First-principles data

* CuN3C3H4Cl (space group P-1), neutral C interstitial, 24-atom cell: PBEsol+SOC total magnetic moment per cell 1.998 μB, maximum absolute site-resolved orbital moment m_orb 0.022 μB